amorphous SiO2 with 4.1 OH per nm², reaction O-H* + WF6 → O-WF5* + HF (first ligand exchange), 1.45 nm² cell / transition-state theory on HSE06-D3(BJ)//r2SCAN+rVV10 with a ωB97M-V cluster correction (remark: r2SCAN+rVV10 missed its lab check on barriers; one patch of a glass that a learned potential made; the products lie above the transition state) / base-10 logarithm of the forward reaction rate constant (s⁻¹) from the adsorbed complex at 300 °C 5.9 / base-10 logarithm of the forward reaction rate constant (s⁻¹) from the adsorbed complex at 400 °C 6.7
β-Si3N4(0001) with 6.0 NH2 and 6.0 NH per nm², reaction N-MoCl4* + NH3 → N-MoCl3(NH2)* + HCl (co-reactant's ligand exchange; following N-H* + MoCl5 → N-MoCl4* + HCl; the grafted Mo is bonded to one N of the surface; one surface proton has also moved), 1.50 nm² cell / transition-state theory on r2SCAN+rVV10 (remark: this method missed its lab check on barriers; the products lie above the transition state) / log10 of the surface reaction rate constant in s⁻¹, starting from the adsorbed state, at 400 °C 4.3
W(110) with 0.9×10¹⁴ cm⁻² Br adsorbed on the terrace, etch step *W + *Br → WBr(g) (the W is an adatom, and takes Br from the terrace), surface unit cell of 1.13 nm² / transition-state theory on rev-vdW-DF2//r2SCAN+rVV10 (remark: not checked against measurements; a higher saddle may lie on the way; the products lie above the transition state) / log10 of the first-order rate constant k (s⁻¹) for crossing the barrier at 25 °C 5.3 / log10 of the first-order rate constant k (s⁻¹) for crossing the barrier at 250 °C 8.5 / log10 of the first-order rate constant k (s⁻¹) for crossing the barrier at 600 °C 10.2
otherwise H-terminated 4H-SiC(0001̄) with bilayer steps, reaction SiH3* + H* → SiH2* + H2(g) (elimination from an adsorbed fragment; the group's H leaves with the other site's H) at an atom of a step's edge and the lower terrace's nearest (Si-SiH3 and C-H), surface cell area 2.62 nm² / transition-state theory on r2SCAN+rVV10 (remark: not checked against measurements) / base-10 logarithm of the barrier-crossing rate constant in s⁻¹ at 1100 °C 1.5 / base-10 logarithm of the barrier-crossing rate constant in s⁻¹ at 1350 °C 3.3 / base-10 logarithm of the barrier-crossing rate constant in s⁻¹ at 1600 °C 4.5
adsorbate-free anatase TiO₂(101), reaction HfCl4 → HfCl3* + Cl* (dissociative adsorption), surface cell area 1.16 nm² / transition-state theory on r2SCAN+rVV10 (remark: this method missed its lab check on barriers; a higher saddle may lie on the way) / log10 of the surface reaction rate constant in s⁻¹, starting from the adsorbed state, at 100 °C 0.1 / log10 of the surface reaction rate constant in s⁻¹, starting from the adsorbed state, at 200 °C 3.0 / log10 of the surface reaction rate constant in s⁻¹, starting from the adsorbed state, at 300 °C 4.8 / log10 of the surface reaction rate constant in s⁻¹, starting from the adsorbed state, at 400 °C 6.2
amorphous InGaZnO₄ with 6.9 OH/nm², reaction O-H* + O-Si(SiCl3)Cl2* → (O)2Si(SiCl3)Cl* + HCl (later ligand exchange; following O-H* + Si2Cl6 → O-Si(SiCl3)Cl2* + HCl; the grafted Si is bonded to one O of the surface; SiCl3 = trichlorosilyl), surface cell area 1.16 nm² / transition-state theory on RPBE//r2SCAN+rVV10 (remark: r2SCAN+rVV10 missed its lab check on barriers; may be largely strain; one patch of a glass that a learned potential made) / base-10 logarithm of the barrier-crossing rate constant in s⁻¹ at 100 °C 5.0 / base-10 logarithm of the barrier-crossing rate constant in s⁻¹ at 200 °C 6.6 / base-10 logarithm of the barrier-crossing rate constant in s⁻¹ at 300 °C 7.6 / base-10 logarithm of the barrier-crossing rate constant in s⁻¹ at 400 °C 8.4
Cl-covered Si(001)-2×1 with rebonded SB steps, reaction SiH4(g) + Cl* → H* + SiH3Cl(g) (exchange with a surface group; the two bonds swap partners) at a surface Si atom that is rebonded to a step, 4.73 nm² cell / transition-state theory on ωB97M-V//r2SCAN+rVV10 (remark: not checked against measurements) / log10 of the surface reaction rate constant in s⁻¹, starting from the adsorbed state, at 800 °C 3.9
hydroxylated rutile SnO2(110), with 4.7 terminal OH and 4.7 bridging OH per nm², reaction OH* + MeSO3H → O3SMe* + H2O (surface group's replacement), 1.29 nm² cell / transition-state theory on HSE06-D3(BJ)//r2SCAN+rVV10 (remark: not checked against measurements; sensitive to the slab's thickness) / log10(k/s⁻¹) from an intermediate at 400 °C 7.4